Simulation summary

formula  case  theory  remark  initial-state O 1s binding-energy shift (relative to its element's mean in the defect-free film) [eV]  initial-state O 1s binding-energy shift (relative to the same atom without the defect) [eV]
low-density a-InGaZnO4 (ρ = 5.24 g/cm³)  O atom (bonded to 2 In and 1 Zn; 3.94 Å from the defect) at an O vacancy (charge 0; the missing O was bonded to 3 In and 1 Zn; nearest metals In at 1.5 Å, In at 2.0 Å, Zn at 2.8 Å, In at 2.8 Å and In at 3.3 Å)  r2SCAN  not checked against measurements; a learned potential made the glass; with the core hole its sign may differ  -0.41  0.03